compound & system & theory & remark & reaction threshold energy from thermochemistry at 0 K [eV] \\
\hline
the gas-phase dissociative ionization e⁻ + W(CO)3(NH3) → W(CO)3 + NH3⁺ + 2 e⁻ & - & r2SCAN-D4//ωB97X-D3(BJ) & not checked against measurements & 11.55 \\
gas-phase dissociative electron attachment e⁻ + Sn(vinyl)2 → Sn(vinyl)⁻ + C2H3 & - & CCSD(T)//ωB97X-D3(BJ) & not checked against measurements & 1.73 \\
gas-phase electron-impact dissociative ionization V(OH)$_{2}$ + e⁻ → OH⁺ + V(OH) + 2e⁻ & - & PBE0-D3(BJ)//ωB97X-D3(BJ) & not checked against measurements & 17.96 \\
gas-phase ion-pair formation e⁻ + NiCl2(cod) → NiCl2⁻ + cod⁺ + e⁻ & cod: 1,5-cyclooctadiene & ωB97M-V//ωB97X-D3(BJ) & not checked against measurements & 6.84 \\
dissociative ionization of gas-phase SeHCl by electron impact to give SeCl⁺ + H + 2e⁻ & - & PBE0-D3(BJ)//ωB97X-D3(BJ) & not checked against measurements & 12.19 \\
the gas-phase dissociative electron attachment e⁻ + Si(OMe)2(OiPr) → Si(OMe)(OiPr)⁻ + OCH3 & - & PBE0-D3(BJ)//ωB97X-D3(BJ) & not checked against measurements & 2.86 \\
dissociative electron attachment to gas-phase SOF$_{2}$ yielding F⁻ and SOF & - & PBE0-D3(BJ)//ωB97X-D3(BJ) & not checked against measurements & 0.65 \\
gas-phase ion-pair dissociation e⁻ + PH(NH$_{2}$) → P(NH$_{2}$)⁺ + H⁻ + e⁻ & - & r2SCAN-D4//ωB97X-D3(BJ) & not checked against measurements; a structure keeps a stray imaginary mode & 10.09 \\